Simulation summary

Formula, Space group, Functional, Result
Sr2CaMoO6, C2/m, r²SCAN, hole mass (at 12° from [10−1]) 2.1 m_e; hole mass (at 22° from [101]) 5.7 m_e; hole mass (along b) 5.7 m_e
Tl2SrPuCl8, P2/m, r2SCAN+rVV10, nearest neighbours (Pu–Cl) 2.71 Å; nearest neighbours (Sr–Cl) 2.96 Å; nearest neighbours (Tl–Cl) 3.08 Å
Sc4Co2In5, P2/m, r²SCAN, magnetisation 0.051 T; spin polarisation at Fermi level 3 %
V2Mn2Ga, I4mm, r²SCAN, magnetic moment 0.22 μB/atom
CoNi14Ga, Amm2, r²SCAN, states at the Fermi level 1.11 per eV per atom
Y2Rh5GeB2, P4/mbm, r²SCAN, absorption of a small sphere in water (400 to 700 nm) 13 μm²/μm³; absorption of a small sphere in water (700 to 1350 nm) 5.9 μm²/μm³
LiGeF3, R-3, r2SCAN+rVV10, distance to the next valence band 2.14 eV
SrV2O6, C222, r²SCAN, "electrons per atom (filled shells, V 3d) 2.9; band centre from the valence band top (filled shells, V 3d) -2.90 eV; electrons per atom (filled shells, O 2p) 4.8; band centre from the valence band top (filled shells, O 2p) -1.87 eV"
anti-Th3P4-type Pr4Bi3, -, r2SCAN+rVV10, density 8.61 g/cm³
C2H3ON5, P21/m, r2SCAN+rVV10, volume 9.3 Å³/atom
Y3SnN, Pm-3m, r²SCAN, "electrons per atom (filled shells, N 2p) 4.1; band centre from the Fermi level (filled shells, N 2p) -4.23 eV"
Cs2AcPuS4, P2/m, r2SCAN+rVV10 shifted to the HSE06 gap, refractive index at long wavelengths 2.08; electronic permittivity 4.34; refractive index at 589 nm 2.17; birefringence at long wavelengths 0.115; birefringence at 589 nm 0.161; onset of direct absorption at 1 per μm 2.75 eV